| formula | space group | case | method | remark | result |
|---|---|---|---|---|---|
| ordered VMo0.5W0.5S4 | Pmm2, no. 25 | - | LDA | - | average DOS within approximately ±0.4 eV of the Fermi level 0.525 states/eV per atom |
| Al3In3N3P2As | P1 | - | PBEsol | - | average DOS within approximately ±0.4 eV of the Fermi level 0.053 states/eV per atom |
| InB7P6As2 | P3m1, no. 156 | +0.8% (0001) biaxial strain | SCAN | - | average DOS within approximately ±0.4 eV of the Fermi level 0.107 states/eV per atom |
| CrAu5 | C2/m, no. 12 | - | BEEF-vdW | - | average DOS within approximately ±0.4 eV of the Fermi level 0.387 states/eV per atom; largest on-site spin moment 3.694 Bohr magnetons |
| Ta3TiMn8Ga4 | Pm-3m, no. 221 | - | r²SCAN | doubtful | average DOS within approximately ±0.4 eV of the Fermi level 0.601 states/eV per atom; spin polarization around the Fermi energy -10.09 %; largest on-site spin moment 3.149 Bohr magnetons |
| CrPt2Al4 | R-3m | - | optB88-vdW | - | average DOS within approximately ±0.4 eV of the Fermi level 0.236 states/eV per atom; largest on-site spin moment 2.873 Bohr magnetons |
| ordered Hf2.5Zr1.5PtCu | Cm, no. 8 | P = 4.5 GPa | r²SCAN | - | average DOS within approximately ±0.4 eV of the Fermi level 0.615 states/eV per atom |
| RhSb3Se3S5 | Cm | - | rev-vdW-DF2 | - | average DOS within approximately ±0.4 eV of the Fermi level 0.399 states/eV per atom |
| Y2Co3RhB4C2 | C222, no. 21 | - | LDA | doubtful: the average over energy may be far from the value at the Fermi level itself, and can even change the other way | average DOS within approximately ±0.4 eV of the Fermi level 0.695 states/eV per atom |
| Mn3Fe6Ni4Pt2 | P-1 | - | PBEsol | doubtful | average DOS within approximately ±0.4 eV of the Fermi level 1.320 states/eV per atom; spin polarization around the Fermi energy -10.03 %; largest on-site spin moment 1.695 Bohr magnetons |
| NiPdIn2 | Pmm2 | -1% biaxial strain in the (001) plane | HSE06 | - | average DOS within approximately ±0.4 eV of the Fermi level 0.279 states/eV per atom; strain energy E_s 1.932 meV per atom; average in-plane normal stress (+ tensile, − compressive) -2.006 GPa |
| TiCr2AlC2 | P63/mmc, no. 194 | uniaxial strain ∥ [0001]: +2% | HISS | - | average DOS within approximately ±0.4 eV of the Fermi level 0.175 states/eV per atom; spin polarization around the Fermi energy -24.25 %; largest on-site spin moment 2.355 Bohr magnetons |
| InPbSb | Cm, no. 8 | - | TM | - | average DOS within approximately ±0.4 eV of the Fermi level 0.480 states/eV per atom |
| Ti4S3SeTe4 | P3m1 | - | vdW-DF2 | doubtful | average DOS within approximately ±0.4 eV of the Fermi level 0.714 states/eV per atom |
| In6NSb2PAs2 | Cm, no. 8 | +1.2% (001) biaxial strain | LDA | - | average DOS within approximately ±0.4 eV of the Fermi level 0.149 states/eV per atom |
| ZrCoGe | Pnma, no. 62 | +2% strain along [010], no Poisson relaxation | HSE06 | - | average DOS within approximately ±0.4 eV of the Fermi level 0.464 states/eV per atom; strain energy E_s 5.193 meV per atom; uniaxial tensile stress (negative in compression) 5.462 GPa |